{"compound": "monoclinic Ta5Mo(100)", "space_group": "C2/m, monoclinic", "system": "4.9 Å slab", "method": "DFT (r2SCAN)", "work function [eV]": 3.70}
{"compound": "TaNb11", "space_group": "Immm", "system": "(001) surface, 4.9 Å film", "method": "r2SCAN+SOC", "work function [eV]": 3.54}
{"compound": "LaRuGe3", "space_group": "I4mm", "system": "(100) surface, 8.8 Å film", "method": "r2SCAN+SOC", "work function [eV]": 4.06}
{"compound": "tetragonal FeTi2Si2(100)", "space_group": "P4/mbm, tetragonal", "system": "9.0 Å slab", "method": "DFT (PBEsol)", "work function [eV]": 4.25}